First-principles data

r2SCAN on HSE06 geometries predicts that the point defect Ti_Hf in ferroelectric orthorhombic HfO₂ (charge -1, spin 1/2, about C1 symmetry, nucleus: O with 2 Hf at 2.02 to 2.10 Å and 1 Ti at 2.10 Å, 2.1 Å from the atom with the most spin) (remark: the electron may be partly the host's own) has a ¹⁷O quadrupole coupling constant of 1.41 MHz and a Voronoi spin population of the atom of 0.007 electrons.